Calculated properties

With r2SCAN+rVV10//rev-vdW-DF2, we obtain for CHC* → C2* + H*, Al/Cu-terminated η2-CuAl(001), axes b < c < a (remark: the same calculation in rev-vdW-DF2 missed its lab check) an activation energy from the adsorbed reactant of 0.87 eV.
With ωB97M-V/C-PCM//B3LYP-D4 with no outer waters, we obtain for the binding of C$_{2}$H$_{3}$O$_{2}$⁻ to [Sn(C$_{2}$H$_{4}$O$_{2}$)(OH)(H$_{2}$O)$_{2}$]⁺ in water to form [Sn(C$_{2}$H$_{3}$O$_{2}$)$_{2}$(H$_{2}$O)$_{2}$] and H$_{2}$O (ligand, in any protonation state: acetate) (remark: the same calculation in ωB97M-V/SMD missed its lab check) a binding constant expressed as log10 K at 25 °C of 14.3.
With ωB97M-V/SMD//B3LYP-D4, we obtain for the second transition state in the aqueous cleavage of the Si-H bond of SiH(SiH3)(OH)-H (a cluster model of silicon) by HF2⁻ (3 further explicit waters, etchant at 1 mol/L, associative path; at this point: Si-H breaks and H transfer) a Si-H WBO (bond to leaving group) of 0.39, a net atomic charge of the silicon centre from intrinsic atomic orbitals of 1.14 e and a q$_{IAO}$(leaving H) of -0.32 e.
With hybrid DFT (HSE06), we obtain for $\mathrm{Co_{Ti}}$ in rutile TiO$_{2}$ (P4$_{2}$/mnm) (charge +1, spin 1, about C1 symmetry, nucleus: Co with 6 O at 1.81 to 1.92 Å, part of the defect, 1.81 Å from the atom with the most spin) (remark: transition-metal guests' couplings missed their lab check; this charge is never the stable one; the orbital term is left out, and may be large) an isotropic HFC a$_{iso}$ for cobalt-59 of -64.2 MHz and a ⁵⁹Co dipolar hyperfine term A$_{dip}$ (A$_{∥}$ = A$_{iso}$ + 2A_dip) of -29.9 MHz.